Calculated properties

crystal & theory & remark & result \\
\hline
cubic Al(111)/orthorhombic SrCaGe(001) interface & r²SCAN+rVV10 & this method failed a lab check: work of separation & work of separation 1.22 J/m² \\
Cmce Ba5Sb4(201) on F-43m HoAuSn(110), fit 2 & r²SCAN+rVV10 & - & work of separation 1.50 J/m²; shortest distance across 2.78 Å; interface dipole -1.77 eV \\
monoclinic Ta2O5(100)/rhombohedral Ga2O3(01-12) interface & r²SCAN+rVV10 & - & work of separation 2.84 J/m²; shortest distance across 1.92 Å; interface dipole 1.00 eV \\
tetragonal W5Si3(110)/hexagonal Tl(0001) interface & r²SCAN+rVV10 & - & work of separation 1.93 J/m²; shortest distance across 2.91 Å; contact potential 1.04 eV \\
Pnnm FeSe2(101) on I-4 Cu2ZnGeTe4(100), fit 2 & r²SCAN+rVV10 & - & work of separation 0.524 J/m²; shortest distance across 2.50 Å; interface dipole 0.424 eV \\
cubic Al(111)/cubic Na2S(111) interface & r²SCAN+rVV10 & this method failed a lab check: work of separation & work of separation 0.385 J/m² \\
hexagonal Nb3Se4(10-10)/cubic V3Si(100) interface & r²SCAN+rVV10 & - & work of separation 2.29 J/m²; shortest distance across 2.52 Å; contact potential -0.251 eV \\
Li2SiO3(100) (lithium metasilicate structure) with a Ni(001) overlayer & r²SCAN+rVV10 & this method failed a lab check: a work of adhesion's change between two substrates & work of separation 0.800 J/m²; work of adhesion (at most twice the metal's surface energy) 0.797 J/m²; contact angle 137 degrees \\
cubic Co(111)/cubic TiC(100) interface, lattice match 2 & r²SCAN+rVV10 & - & work of separation 3.42 J/m²; shortest distance across 2.10 Å; contact potential 0.619 eV \\
trigonal SiTe2(0001)/hexagonal BaNiO3(10-10) interface & r²SCAN+rVV10 & this method failed a lab check: work of separation & work of separation 0.316 J/m² \\
cubic Ta(110)/rhombohedral La2GeI2(0001) interface & r²SCAN+rVV10 & this method failed a lab check: work of separation & work of separation 0.478 J/m² \\
orthorhombic MoP2(010)/tetragonal MgF2(110) interface & r²SCAN+rVV10 & this method failed a lab check: work of separation & work of separation 0.261 J/m² \\
Sr-terminated SrHfO3(010) (orthorhombic perovskite structure) with a Ru(0001) overlayer & r²SCAN+rVV10 & this method failed a lab check: a work of adhesion's change between two substrates & work of separation 1.07 J/m²; work of adhesion (at most twice the metal's surface energy) 1.07 J/m²; contact angle 132 degrees \\
hexagonal MoTe2(0001)/cubic MgO(100) interface & r²SCAN+rVV10 & - & work of separation 0.415 J/m²; shortest distance across 3.29 Å; interface dipole -0.0140 eV \\
orthorhombic SrBi2Ta2O9(100)/cubic MgIn2S4(100) interface & r²SCAN+rVV10 & - & work of separation 1.19 J/m²; shortest distance across 1.93 Å; interface dipole -0.445 eV \\
cubic CsH(110)/orthorhombic RbO(011) interface & r²SCAN+rVV10 & - & work of separation 0.270 J/m²; shortest distance across 2.97 Å; interface dipole 0.791 eV \\